* monoclinic MnSbF$_{8}$ (No. 9): r2SCAN+U+rVV10 maximum on-site magnetic moment 3.15 μB, μ_0M_s 0.00 T, energetic preference for ferromagnetism over the lowest-lying alternative ordering -1 meV per magnetic atom